According to r²SCAN+rVV10, a freestanding HfO₂ membrane with (100) faces and 8 cation layers, derived from the tetragonal P42/nmc polymorph (indexed using lattice parameters 3.6, 3.6 and 5.2 Å, applied biaxial strain of -3%, nothing adsorbed) (remark: not checked against measurements; the film left that phase as it relaxed, and what it became depends on the search) has a CN_eff (cation layer 1 from the surface, two-face average) of 5.0, a CN_eff (cation layer 2 from the surface, two-face average) of 6.6, a CN_eff (cation layer 3 from the surface, two-face average) of 6.5 and a CN_eff (cation layer 4 from the surface, two-face average) of 6.6.
At the r²SCAN+rVV10 level, an unsupported 6-cation-layer (001) slab cleaved from ferroelectric o-Hf₀.₅Zr₀.₅O₂ (Pca21) (polar axis c, Hf and Zr in alternate planes, with 1 × (3 O replaced by 2 N) on each face per 26 Å² cell, faces named by its polarization as cut) (remark: not checked against measurements; the film left that phase as it relaxed, and what it became depends on the search) shows an effective coordination number (ECN) in cation layer 1, counting from the positively polarised face of 4.8, an effective coordination number (ECN) in cation layer 2, counting from the positively polarised face of 5.8, an effective coordination number (ECN) in cation layer 3, counting from the positively polarised face of 6.7, an effective coordination number (ECN) in cation layer 4, counting from the positively polarised face of 6.7, an effective coordination number (ECN) in cation layer 5, counting from the positively polarised face of 5.8 and an effective coordination number (ECN) in cation layer 6, counting from the positively polarised face of 4.8.
At the r²SCAN+rVV10 level, an isolated slab with 5 metal-atom layers built from bulk P21/c ZrO₂ in the (111) orientation (2 O removed per 49 Å² of each surface, with 2 F added in place of each) (remark: not checked against measurements) shows a CN_eff (cation layer 1 from the surface, two-face average) of 6.0, a CN_eff (cation layer 2 from the surface, two-face average) of 6.6 and a CN_eff (cation layer 3 from the surface, two-face average) of 6.8.